Calculated properties

## wurtzite BeO (space group P63mc, hexagonal), pair made of a B-for-Be substitution and a Li-for-Be substitution
HSE results
total magnetic moment in charge state +1: 1 Bohr magnetons
total magnetic moment in charge state 0: 0 Bohr magnetons
total magnetic moment in charge state -2: 0 Bohr magnetons

## Ca4 Ni2 Zn3 (space group C2/m, monoclinic), (100) face, terminated by Ca over Zn
r²SCAN results
tensile surface stress τ averaged over in-plane directions: 0.0 N/m

## Co2 Ga2 Sn1 (space group P-3m1, trigonal), (01-11) face, terminated by Ga over Co
r²SCAN results
Ga surface-atom displacement along the outward normal, referenced to the slab center: -0.38 Å

## Cs2 In1 P2 Rb1 (space group Ibam, orthorhombic), P self-interstitial
r2SCAN+rVV10 with HSE06 band edges results
ZPL (e⁻ capture at q = +1): 1.18 eV
structural relaxation energy after a defect of charge +1 captures an electron: 1.55 eV

## In1 Ni2 Zr2 (space group P4/mbm, tetragonal), neutral Ni vacancy defect, Ni-rich
r²SCAN results
E_f: 1.31 eV

## Ga4 Ir4 Sr3 (space group I-43m, cubic), dilute Si dopant
r²SCAN results
remark: it replaces Ga
enthalpy of solution at saturation: 0.26 eV
volume change: -4.1 Å³ per solute atom

## B4 H16 K1 Yb1 (space group C2/c, monoclinic), (110) face, terminated by half a plane of K over 4 H, from the bulk band edges
HSE results
electron affinity χ: 3.88 eV

## F1 O4 P1 V1 (space group P-1, triclinic), (011) face, terminated by O over F and PO
r2SCAN+U results
sphere-integrated magnetic moment of the topmost vanadium atoms: 0.80 Bohr magnetons